DFT results

MgCu2Zn3 (Cmcm) by r²SCAN → Cu-3d N(EF) per eV per Cu atom 0.063, Zn-3d N(EF) per eV per Zn atom 0.006
Sc3Zr3CuTe2 (P-62m, hexagonal) by r²SCAN → Te 5s electron count per atom (filled states) 1.7, EF-referenced center of mass of the occupied Te 5s partial DOS -12.77 eV, Te 5p electron count per atom (filled states) 4.5, EF-referenced center of mass of the occupied Te 5p partial DOS -4.63 eV
Ta2VMn (P4/mmm) by r²SCAN → absorptive part ε2 of the interband dielectric function averaged from 800 to 2500 nm 37
NiAsO2 (R-3m, rhombohedral) by r²SCAN+U → cell volume per atom 11.4 Å³ per atom